{"compound": "amorphous InGaZnO4 with 6.9 OH groups/nm²", "system": "surface Zn atom (bonded to 4 O; 2.5 Å below the adsorbate-free surface's top heavy atom) beside intact adsorbed InCl3, adsorption density 0.86 nm⁻²", "method": "HSE06 ΔSCF on r2SCAN+rVV10 geometries", "remark": "its lab check passed, but had no case like this; one small patch, and a learned potential made the glass; the surface is metastable, as it has a lower form; partly dissociated, with a bond stretched by over 18%; a bond of the surface opens", "ΔBE(Zn 2p3/2) vs. the substrate peak [eV]": 0.17}
{"compound": "(0001)-oriented β-Si3N4 with surface concentrations of 6.0 × 10¹⁴ NH2/cm² and 6.0 × 10¹⁴ NH/cm²", "system": "Zn atom (bonded to 2 C, and to N of the surface) of intact adsorbed ZnMe2, adsorption density 0.67 nm⁻²", "method": "HSE06 ΔSCF on r2SCAN+rVV10 geometries", "remark": "not checked against measurements", "core-level Zn 2p3/2 binding-energy shift (relative to Zn bonded to 2 C in gaseous ZnMe2) [eV]": -3.21}
{"compound": "hydroxylated (0001) surface of wurtzite ZnO with 5.6 bridging OH groups per nm²", "system": "surface Zn atom (bonded to 3 O, and to O of the adsorbate; 1.4 Å below the adsorbate-free surface's top heavy atom; one of 2 alike) beside reacted acetylacetone (enol) (split into C5H7O2 (on Zn) and H (on O)), adsorption density 0.92 nm⁻²", "method": "r2SCAN ΔSCF on r2SCAN+rVV10 geometries", "remark": "the slab has an unscreened polarization field; the slab's own field lowers the top's lines by roughly 0.2 eV against the substrate's; other products may be lower", "ΔBE(Zn 2p3/2) vs. the substrate peak [eV]": 0.16, "initial-state Zn 2p3/2 chemical shift referenced to the substrate signal [eV]": 0.07}
{"compound": "bare Cu(111)", "system": "Zn atom (bonded to 2 Cl, and to 3 Cu of the surface) of intact adsorbed ZnCl2, coverage 1.14 per nm²", "method": "RPBE ΔSCF on r2SCAN+rVV10 geometries", "remark": "not checked against measurements; at best metastable, as a reacted form is lower", "Zn 2p3/2 CLS relative to Zn coordinated to 2 Cl in an isolated ZnCl2 molecule, with the pre-adsorption surface work function added [eV]": -4.35}
{"compound": "gaseous bis(acetylacetonato)zinc (Zn(acac)2)", "system": "Zn atom (bonded to 4 O), isolated, in vacuum", "method": "RPBE ΔSCF on r2SCAN+rVV10 geometries", "remark": "its lab check passed, but lacked some of these elements", "core-level Zn 2p3/2 binding-energy shift (relative to Zn bonded to 2 C in gaseous ZnMe2) [eV]": -1.65}
{"compound": "clean Rh(111)", "system": "Zn atom (in C2H5Zn; bonded to C, and to 3 Rh of the surface) of the adsorbed product of the step ZnEt2 → ZnEt* + Et*, adsorption density 1.01 nm⁻²", "method": "PBEsol ΔSCF on r2SCAN+rVV10 geometries", "remark": "not checked against measurements; the product may have lower forms", "core-level Zn 2p3/2 binding-energy shift (relative to Zn bonded to 2 C in gaseous ZnEt2, after adding the adsorbate-free surface's work function) [eV]": -2.32}